DFT results

β-Al0.75Ga1.25O3/β-AlGaO3 on β-Al0.75Ga1.25O3(001)
functional: a dielectric-dependent hybrid + spin-orbit coupling
remark: this method failed a lab check: barrier for holes
hole barrier from the first layer into the second: 0.063 eV

cubic TaN (100) on a PdSb2 (100) substrate
functional: r²SCAN+rVV10
work of separation: 1.20 J/m²
shortest distance across: 2.90 Å
contact potential: -1.50 eV

FePt (100) on an In4Te3 (010) substrate
functional: r²SCAN+rVV10
shortest distance across: 2.65 Å
interface dipole: 0.88 eV

CuGaSe2 (110)/Sr2Ta2O7 (010) heterointerface
functional: r²SCAN+rVV10 with HSE06 band edges
valence offset (film less substrate): 3.20 eV
conduction offset (film less substrate): 0.20 eV

RuAl (110) on a KLaS2 (10-14) substrate
functional: r²SCAN+rVV10
shortest distance across: 2.41 Å
interface dipole: 1.81 eV

C49-TiSi2(021)/Si(110) interface with interstitial Cl, sheet concentration of 1.19×10¹⁴ atoms/cm²
functional: HSE06
remark: another sort of site lies lower; the contact is strongly strained; an idealized interface; the same calculation in r2SCAN failed its lab check
energy relative to the main interface site (as an interstitial, in the interior of Si): 3.74 eV
energy relative to the main interface site (as an interstitial, in the interface): 0.00 eV
energy relative to the main interface site (as an interstitial, in the interior of C49-TiSi2): 6.24 eV

TiSi (210)/ScAlN2 (010) [wurtzite (10-10)]
functional: r²SCAN+rVV10 with HSE06 band edges
remark: this method failed a lab check: a barrier's change between two metals on one substrate
electron barrier: 1.92 eV
hole barrier: 2.29 eV

film of ErZn12 on Si (110)
functional: r²SCAN with HSE06 band edges
remark: this method failed its lab check; 4f levels left out
electron barrier: 0.61 eV
hole barrier: 0.51 eV

SrNiF6 (11-20) on a Ba3In2O6 (001) substrate
functional: r²SCAN+rVV10
work of separation: 0.77 J/m²
shortest distance across: 2.68 Å
interface dipole: 3.10 eV

Ru on AlN(10-10)
functional: r²SCAN with HSE06 band edges
remark: this method failed its lab check
electron barrier: 3.04 eV
hole barrier: 2.57 eV

SnSe (100) [Pnma] on a cubic GeTe (110) substrate
functional: r²SCAN+rVV10
work of separation: 0.38 J/m²
shortest distance across: 3.30 Å
interface dipole: -0.12 eV

Fm-3m CrN(100) on F-43m LiAlSi(100)
functional: r²SCAN+rVV10
work of separation: 1.81 J/m²
shortest distance across: 1.86 Å
interface dipole: -0.31 eV

LiPb (10-11) on an YCuS2 (100) substrate
functional: r²SCAN+rVV10
shortest distance across: 2.28 Å
interface dipole: -0.98 eV

crystalline Cr3Be on amorphous Al2O3
functional: r2SCAN
remark: a learned potential made the glass
work function of the parted electrode: 4.669 eV
unrelaxed work of separation: 2.701 J/m²

Fm-3m NdN(100) on Amm2 BaTiO3(100)
functional: r²SCAN+rVV10 with HSE06 band edges
remark: 4f levels left out
valence offset (film less substrate): 2.18 eV
conduction offset (film less substrate): -0.84 eV

R-3 MgPdF6(01-12) on Pmc21 InGaN2(010) [wurtzite (10-10)]
functional: r²SCAN+rVV10
work of separation: 1.06 J/m²
shortest distance across: 2.07 Å
interface dipole: 2.76 eV

CuAl (001) on a CoGe (100) substrate
functional: r²SCAN+rVV10
work of separation: 2.70 J/m²
shortest distance across: 2.33 Å
contact potential: -0.24 eV

YAg (100) on an In2S3 (001) substrate
functional: r²SCAN+rVV10
remark: this method failed a lab check: work of separation
work of separation: 3.08 J/m²

amorphous Al0.6Si0.4O1.7/GaAs
functional: r2SCAN
remark: a learned potential made the glass; this method failed its lab check
insulator density: 2.423 g/cm³
insulator's optical permittivity: 2.313

Pnma BaSi2O5(100) on P42/mnm MgF2(100)
functional: r²SCAN+rVV10
work of separation: 0.31 J/m²
shortest distance across: 2.60 Å
interface dipole: -0.78 eV

Mo0.75W0.25Se2 on WSSe
functional: r²SCAN+rVV10 with HSE06 band edges
remark: this method failed a lab check: barrier for holes
hole barrier from the lower sheet into the upper: 0.285 eV

H as an interstitial at the interface of WSi2(110) on Si(001), 1.12×10¹⁴ per cm²
functional: HSE06
remark: an idealized interface; the same calculation in r2SCAN failed its lab check
segregation energy (from the interior of Si): -2.11 eV
segregation energy (from the interior of WSi2): -1.63 eV
partition energy (inside WSi2 less inside Si): -0.48 eV
shift of the electron barrier (doped less clean): -0.06 eV

film of YRh on α-Ga2O3 (0001)
functional: r2SCAN
interface energy: -1.91 J/m²

AlxGa1−xN (x = 0.875)/AlxGa1−xN (x = 0.3125) interface, (0001) orientation, at the in-plane lattice constant of GaN
functional: HSE06 + spin-orbit coupling
remark: this method failed a lab check: barrier for holes
hole barrier from the first layer into the second: -0.247 eV